monoclinic InGa₆P₂As₅ in Cm, monoclinic, neutral Ga-on-P antisite defect (Ga_P) (next to 2 Ga and 2 In), 28-atom supercell, elemental reference states
functional: PBEsol+D3(BJ)
remark: doubtful: it includes the strain energy of another functional's geometry
energy of formation: 2.00 eV